LAK on r2SCAN geometries predicts that an O atom (bonded to 1 In, 1 Ga and 2 Zn; 2.80 Å from the defect) at an O vacancy holding one H (charge -1; as H on metal; the missing O was bonded to 2 In and 1 Ga; nearest metals In at 2.0 Å, In at 2.1 Å, Ga at 2.1 Å, Zn at 2.7 Å and Zn at 3.2 Å) in a-InGaZnO (In:Ga:Zn = 2:1:1) (remark: such values missed their lab check; a learned potential made the glass; it may ionize in a larger cell; metals trap two of the electrons, and in HSE06 such forms are almost never as stable as charge +1) has a quadrupole coupling C_Q of ¹⁷O of 1.57 MHz.
r2SCAN gives an O atom (bonded to 2 In and 1 Ga at 1.81 to 2.10 Å) in amorphous In-Ga-O with In:Ga = 1:2 (no defects, quench #8) (remark: such values missed their lab check; a learned potential made the glass) a quadrupole coupling C_Q of ¹⁷O of 4.91 MHz and a field-gradient asymmetry η of 0.33.
HSE06 on r2SCAN geometries gives an O atom (bonded to 3 In at 2.05 to 2.12 Å) in amorphous In-Ga-O with In:Ga = 1:1 (no defects, quench #5) (remark: such values missed their lab check; a learned potential made the glass) a quadrupole coupling C_Q of ¹⁷O of 4.82 MHz.
r2SCAN gives an O atom (bonded to 1 In and 3 Zn at 1.95 to 2.12 Å) in a-InGaZnO (In:Ga:Zn = 1:4:1) (no defects, quench #4) (remark: such values missed their lab check; a learned potential made the glass) a quadrupole coupling C_Q of ¹⁷O of 2.13 MHz and a field-gradient asymmetry η of 0.59.
HSE06 on r2SCAN geometries predicts that an O atom (bonded to 2 In and 2 Ga at 1.88 to 2.49 Å) in a-InGaZnO (In:Ga:Zn = 3:2:1) (no defects, quench #3) (remark: such values missed their lab check; a learned potential made the glass) has a quadrupole coupling C_Q of ¹⁷O of 5.25 MHz.
r2SCAN gives an O atom (bonded to 3 Ga at 1.85 to 2.05 Å) in amorphous Ga-Zn-O with Ga:Zn = 5:1 (no defects, quench #5) (remark: such values missed their lab check; a learned potential made the glass) a quadrupole coupling C_Q of ¹⁷O of 5.79 MHz and a field-gradient asymmetry η of 0.36.
r2SCAN predicts that an O atom (bonded to 4 In; 3.82 Å from the defect) at interstitial H (charge +1; as a hydroxyl; nearest metals In at 2.6 Å, In at 2.6 Å, In at 2.9 Å, In at 3.4 Å and In at 3.5 Å) in amorphous In-Zn-O with In:Zn = 2:1 (remark: such values missed their lab check; a learned potential made the glass) has a quadrupole coupling C_Q of ¹⁷O of -1.92 MHz and a field-gradient asymmetry η of 0.41.
HSE06 on r2SCAN geometries predicts that an O atom (bonded to 4 Zn; 3.07 Å from the defect) (the lower in coupling of 2 such) at interstitial H (charge -1; as H on metal; nearest metals Zn at 1.6 Å, Zn at 1.7 Å, Zn at 2.8 Å, Zn at 3.1 Å and Zn at 3.2 Å) in amorphous Ga-Zn-O with Ga:Zn = 1:5 (remark: such values missed their lab check; a learned potential made the glass; usually not the lowest form at this charge; includes a lasting rearrangement of the glass) has a quadrupole coupling C_Q of ¹⁷O of -1.84 MHz.
HSE06 on r2SCAN geometries gives an O atom (bonded to 3 In and 1 Ga at 2.03 to 2.18 Å) in amorphous In-Ga-O with In:Ga = 2:1 (no defects, quench #6) (remark: such values missed their lab check; a learned potential made the glass) a quadrupole coupling C_Q of ¹⁷O of 3.32 MHz.
HSE06 on r2SCAN geometries predicts that an O atom (bonded to 4 In at 2.22 to 2.32 Å) in glassy In2O3 (no defects, quench #5) (remark: such values missed their lab check; a learned potential made the glass; the sign means little, as η is near 1) has a quadrupole coupling C_Q of ¹⁷O of 2.22 MHz.
LAK on r2SCAN geometries gives an O atom (bonded to 3 Ga; 3.47 Å from the defect) at an O vacancy (charge +2; the missing O was bonded to 3 Ga; nearest metals Ga at 1.9 Å, Ga at 1.9 Å, Ga at 2.0 Å, Ga at 3.5 Å and Ga at 3.6 Å) in amorphous In-Ga-O with In:Ga = 1:5 (remark: such values missed their lab check; a learned potential made the glass) a quadrupole coupling C_Q of ¹⁷O of 5.34 MHz.
HSE06 on r2SCAN geometries predicts that an O atom (bonded to 4 In at 2.15 to 2.28 Å) in amorphous In-Ga-Zn oxide (In:Ga:Zn = 4:1:1) (defect-free, quenched sample 5) (remark: such values missed their lab check; a learned potential made the glass) has a quadrupole coupling C_Q of ¹⁷O of 2.20 MHz.